First-principles data

an adatom of Ti on free-standing monolayer SnSe (puckered) was studied in HSE (remark: the same atoms are lower as another defect; such sites, shapes and spins missed their lab check), where its vertical distance of Ti above the outermost atomic plane, charge +1 equals 0.20 Å, its Bader charge of Ti for the defect in charge state +1 equals 1.24 e, its μ_spin, net, at charge 0 equals 2 μ_B, its d_min(Ti–Se) in charge state 0 equals 2.53 Å, its vertical distance of Ti above the outermost atomic plane, charge 0 equals 0.20 Å and its Bader charge of Ti for the defect in charge state 0 equals 1.11 e.